First-principles data

Al2Pt (Fm-3m, cubic), isolated [110] wire in vacuum, 1.14 nm in diameter,, 25 atoms/cell, cell formula Al16Pt9 | PBEsol on rescaled r²SCAN geometries | N(E_F) 0.608 states/(eV atom)
amorphous Ga-Zn oxide (Ga:Zn = 2:1), O atom (bonded to 3 Ga; 2.86 Å from the defect) at an O vacancy with one H 2.6 Å away (charge -1; as H on metal; the missing O was bonded to 3 Ga; the metals nearest to the vacant site are Ga at 1.4 Å, Ga at 1.6 Å, Ga at 2.2 Å, Ga at 3.4 Å and Zn at 3.4 Å) | LAK on r²SCAN geometries (remark: such values missed their lab check; a learned potential made the glass; metals trap two of the electrons) | ¹⁷O quadrupole coupling C_Q (eQV_zz/h) 5.06 MHz
aqueous-phase reaction of OH⁻ with SiH(SiH3)2-SiH3 (Si cluster model) that breaks the Si-Si bond, no added explicit water, 1 mol L⁻¹ etchant, associative reaction path | B3LYP-D4/C-PCM (remark: this method missed its lab check; with so few waters the barrier may be far off) | free-energy increase ΔG at 25 °C between the two states identified by ωB97M-V as setting the barrier 34.3 kJ/mol
Si(111), with one OH on each top Si atom, ordered monolayer of the aminosilane C22H49NSi (O-H* + R-SiMe2(NMe2) → O-SiMe2R* + HNMe2, R = octadecyl), 3.13 molecules per nm², 2 per cell | rev-vdW-DF2 (remark: not checked against measurements) | reaction energy per molecule relative to the uncoated surface and gas-phase molecules (negative = favorable) -1.72 eV | area-normalized reaction energy with respect to the uncoated substrate and the vapor (negative values favorable) -5.4 eV/nm²